Calculated properties

Compound  Space group  Case  Functional  Remark  Result  expt.
MnNb4S8  P63/mmc  -  DFT (r2SCAN)  -  bulk modulus 67 GPa  -
Li3GdP2  P-3m1  -  DFT (r2SCAN)  -  bulk modulus 64 GPa  -
hexagonal La₅Ru₁₉P₁₂  P6̄2m  -  DFT (r2SCAN)  -  E_form -0.89 eV per atom  -
orthorhombic Hg₂CdTe₂S  Cmc2₁  copper interstitial (Cuᵢ)  a hydrogen-like model (on r2SCAN+rVV10's band mass)  a hydrogen-like estimate  donor energy level below the bottom of the conduction band 0.00 eV; deepest defect level measured from the nearest band edge 0.00 eV  -
orthorhombic Tl₂SnO₃  Pnma  -  hybrid DFT (HSE06)  -  theoretical band gap 1.76 eV  -
tetragonal BiOCl  P4/nmm  -  HSE06 with spin-orbit coupling  -  Eg (HSE06+SOC) 3.23 eV; HSE06 spin-splitting energy ΔE at the VBM 0.000 meV; VBM k-linear spin-splitting strength (HSE06+SOC) 0.00 eV Å; proportion of Rashba-type spin texture at the VB edge calculated with HSE06 0.00 %; HSE06 spin-splitting energy ΔE at the CBM 0.000 meV; coefficient of the k-linear term in the conduction-band-edge spin splitting calculated with HSE06 0.00 eV Å  band gap 3.21 eV (undoped)
orthorhombic Ta₃GeC  Cmcm  -  DFT (r2SCAN)  -  total magnetic moment per atom 0.00 μB/atom  -
Heusler Ni₂CuSb  -  -  DFT (r2SCAN)  -  mass density 9.67 g cm⁻³; energy above the lowest-energy combination of other phases 67 meV per atom; cohesive energy of the solid 4.00 eV per atom; total density of states (TDOS) at EF 0.47 per eV per atom  -